Calculated properties

We ran PET-OMAD-S (machine-learned potential) on BaCaZn₂Bi₄ (#74) and found that its formation energy is -0.44 eV atom⁻¹. We ran r2SCAN+rVV10 on Pt₃SSe₃Te₂ (#8) (remark: doubtful: it includes the strain energy of another functional's geometry) and found that its formation energy is -0.42 eV atom⁻¹. When BaAu₂F₁₂ (#115) is calculated with rSCAN (remark: doubtful: it includes the strain energy of another functional's geometry), the formation energy is -1.69 eV atom⁻¹. We ran MS2 on CuBeSe₂ (#122) (remark: doubtful: it includes the strain energy of another functional's geometry) and found that its formation energy is -0.42 eV atom⁻¹.